DFT results

## bare (0001) face of ruthenium, reaction SiMe2(tBu)(NMe2) → SiMe2(tBu)* + NMe2* (SiMe2(tBu)(NMe2) = (tert-butyl)(dimethylamino)dimethylsilane), slab cell with a surface area of 1.01 nm²
optB88-vdW//r²SCAN+rVV10 results
remark: not checked against measurements
reaction energy (from the separated reactants to the adsorbed products, with the surface annealed): -1.76 eV

## indium gallium zinc oxide [R3m], magnesium on the zinc site (Mg_{Zn}), ordered approximant, 1×10²⁶ neutral defects/m³
r²SCAN + T-matrix and Boltzmann transport results
remark: this method missed its lab check; the real, disordered material conducts heat much less well
mean phonon-defect scattering rate from the mass change alone (0.5 THz): 0.0020 ns⁻¹
mean phonon-defect scattering rate from the mass change alone (1 THz): 0.032 ns⁻¹
mean phonon-defect scattering rate from the mass change alone (1.5 THz): 0.17 ns⁻¹
mean phonon-defect scattering rate from the mass change alone (2 THz): 0.61 ns⁻¹
mean phonon-defect scattering rate from the mass change alone (3 THz): 7.1 ns⁻¹
mean phonon-defect scattering rate from the mass change alone (4 THz): 19 ns⁻¹

## gaseous Te(OH)(OiPr), name: hydroxo(isopropoxo)tellurium
ωB97M-V without VV10//ωB97X-D3(BJ) results
dipole moment: 0.49 D

## gas-phase reaction SnI4 + NH3 → SnI3(NH2) + HI
PBE0-D3(BJ) results
remark: not checked against measurements
reaction enthalpy at 298 K: 106.6 kJ/mol
reaction entropy at 298 K and 1 bar: 30 J/(mol K)

## aqueous conversion of [Hf(H3SiO4)(OH)(H2O)5]²⁺ (distorted pentagonal bipyramidal, singlet, ligand bound by 1 O, protonated at O ×3) to [Hf(H3SiO4)(OH)(H2O)4]²⁺ (octahedral, singlet, ligand bound by 1 O, protonated at O ×3), balanced by liquid water; ligand, in any protonation state: silicate
r²SCAN-D4/SMD//B3LYP-D4 with no outer waters results
remark: not checked against measurements
standard Gibbs energy change at 25 °C: 7.8 kJ/mol

## InGaZnO4 (space group R3m) doped with 3.1×10²¹ cm⁻³ F on 6.25% of the O sites, crystal with Ga and Zn in separate layers, periodic array of neutral dopants, site beside 1 Ga and 3 Zn, at the undoped r2SCAN lattice, site symmetry 3m, no spin-orbit coupling
HSE06 on r²SCAN geometries results
remark: not checked against measurements; another form is close in energy, and other methods may prefer it
number of free electrons per dopant: 1

## zinc-blende GeSi [F-43m], Ru on Si's site, ordered model, neutral
r²SCAN + T-matrix and Boltzmann transport results
remark: this method missed its lab check; the real, disordered material conducts heat much less well
lattice thermal conductivity at 300 K (1e17 defects/cm³): 127 W/(m K)
lattice thermal conductivity at 300 K (1e18 defects/cm³): 124 W/(m K)
lattice thermal conductivity at 300 K (1e19 defects/cm³): 102 W/(m K)
lattice thermal conductivity at 300 K (1e20 defects/cm³): 55.1 W/(m K)
lattice thermal conductivity at 300 K (1e21 defects/cm³): 21.2 W/(m K)

## α-cristobalite SiO2(101) at a surface chlorine density of 4.9 nm⁻², etch step (*O)3SiCl + H2O(g) → (*O)3Si(OH) + HCl(g) (H2O replacing Cl), A = 1.63 nm² per surface cell
ωB97M-V//r²SCAN+rVV10 with a CCSD(T) cluster correction results
remark: r2SCAN+rVV10 missed its lab check on barriers; a higher saddle may lie on the way
activation barrier (from the adsorbed state): 1.05 eV
transition-state energy (relative to the separated reactants): 0.78 eV
reverse barrier (from the adsorbed products): 1.23 eV
overall barrier (largest rise from any state to a later one, desorption included): 1.05 eV